DFT results

When CuAl5 (Pmmm) is calculated with PBEsol, the density of states within about 0.2 eV of the Fermi level is 0.361 states/eV per atom.

When V<sub>2</sub>SiSb<sub>3</sub> (P-4m2) is calculated with r²SCAN, the density of states within about 0.2 eV of the Fermi level is 0.474 states/eV per atom, the Drude plasma energy (mean over directions) is 2.319 eV, the Drude plasma energy (in the basal plane) is 2.509 eV, the Drude plasma energy (along c) is 1.880 eV, the resistivity times mean free path, ρλ (mean over directions) is 29.20 10⁻¹⁶ Ω m² and the resistivity times mean free path, ρλ (in the basal plane) is 24.47 10⁻¹⁶ Ω m².

We ran rMGGAC on PtCu3 (Pm-3m) (+3% uniaxial strain along [110]) (remark: doubtful: the run may have ended in a false, metastable or unconverged electronic or spin state) and found that its density of states within about 0.2 eV of the Fermi level is 0.421 states/eV per atom and its mean Fermi velocity is 6.317 10⁵ m/s.

We ran rMS-RPBEl on NiPt<sub>7</sub> (Fm-3m) (remark: doubtful) and found that its density of states within about 0.2 eV of the Fermi level is 1.529 states/eV per atom.